Computed values

Sn-doped Pbcn Hf0.5Zr0.5O2 (6.25 cat.% Sn), lattice-matched to the polar phase's (001) plane under -2% biaxial strain, own minimum-energy orientation, cation disorder from a single Hf15Zr15Sn2O64 SQS by r²SCAN+rVV10 => average Bader charge of Sn 2.62 e, average Bader charge of Hf 2.74 e, average Bader charge of Zr 2.70 e, average Bader charge of O -1.36 e